When a Ni dopant on a Pd site (NiPd) in orthorhombic Ga2CuPdBa in Cmme (1/6 substitution) is calculated with r2SCAN, the substitutional energy is 0.97 eV. When a Cd dopant on a Cu site (CdCu) in orthorhombic CrCuO2 in Cmcm (1/8 substitution) is calculated with WC (remark: doubtful: it includes the strain energy of another functional's geometry), the substitutional energy is 0.79 eV. We ran PBEsol on Au substituting for Ag in Ca2Ag in I4/mmm (1 in 9) and found that its substitutional energy is -1.03 eV. We ran MACE-MPA-0 (machine-learned potential) on an Y dopant on a Zr site (YZr) in cubic BiGaZr6 in Pm-3 (1/24 substitution) and found that its substitutional energy is 0.30 eV. We ran r2SCAN+SOC on a Ga dopant on a Si site (GaSi) in tetragonal CuRh2Si in P4/mmm (1/8 substitution) (remark: doubtful: it includes the strain energy of another functional's geometry) and found that its substitutional energy is 0.60 eV. When a N dopant on a P site (NP) in triclinic Al3In3PAs5 in P1 (1/4 substitution) is calculated with r2SCAN+rVV10, the substitutional energy is 0.72 eV. We ran PBEsol on a Ga dopant on an Al site (GaAl) in tetragonal Al2Ir3Mn in P4/mmm (1/8 substitution) and found that its substitutional energy is 1.03 eV. When a Hf dopant on a Zr site (HfZr) in monoclinic Zn9Zr2Y in C2/m (1/6 substitution) is calculated with HSE06, the substitutional energy is 0.28 eV. We ran PBEsol on Sn substituting for Cu (site 2 of 2) in Cu3SbS4 in Pmn21 (1 in 12) and found that its substitutional energy is 0.41 eV. When a Pt dopant on a Cd site (PtCd) in wurtz-stannite CdAg2SiS4 (1/4 substitution) is calculated with MACE-MPA-0+D3(BJ) (machine-learned potential), the substitutional energy is 1.86 eV. When a Lu dopant on an Y site (LuY) in hexagonal TaYN2 in P6_3/mmc (1/8 substitution) is calculated with PBEsol, the substitutional energy is -0.22 eV. When Ge substituting for Al (site 1 of 2) in In2GaAl3Sb6 in P1 (1 in 9) is calculated with SevenNet-l3i5+D3(BJ) (machine-learned potential), the substitutional energy is 0.76 eV. We ran r2SCAN+rVV10 on a Co dopant on a Ti site (CoTi) in NiAs-type TiS (1/18 substitution) (remark: doubtful: the cells may be in different spin or electronic states, so their differences needn't come from the stated change) and found that its substitutional energy is 2.27 eV. When As substituting for Se (site 1 of 4) in Sc2GeSe4 in R3m (1 in 16) is calculated with MS-PBEl (remark: doubtful: it includes the strain energy of another functional's geometry), the substitutional energy is 1.25 eV. When In substituting for Zn in defect chalcopyrite ZnGa2Se4 in I-4 (1 in 5) is calculated with PBEsol, the substitutional energy is 1.37 eV. We ran PBEsol on a Mo dopant on an Al site (MoAl) in gamma′-AlPt3 (1/8 substitution) (remark: doubtful) and found that its substitutional energy is 1.44 eV.